Calculations on CuScSeTe in R3m (uniaxial strain ∥ [11-20]: -1.5%) with DFT (r2SCAN) yield an average volume per atom of 27.0 Å³/atom. With DFT (LDA), we obtain for Pb<sub>4</sub>S<sub>3</sub>Te in Amm2 (remark: doubtful) an average volume per atom of 26.6 Å³/atom. Calculations on Fe<sub>3</sub>Te<sub>4</sub> in C2/m with PET-OMat-S (machine-learned potential) (remark: not the ground state) yield a min. optical phonon freq. at Γ (imag. as negative) of 84.19 cm⁻¹. Calculations on Cd<sub>5</sub>ZnSe<sub>4</sub>Te<sub>2</sub> in P3m1 with PET-OMat-S+D3(BJ) (machine-learned potential) yield a bulk modulus B of 46 GPa.